First-principles data

TON-type SiO2 with 2 CF2 bridges by PBE-D3 => ε(0) 3.70, Eb(H2O) 34.3 kJ mol⁻¹, ρ 2.03 g/cm3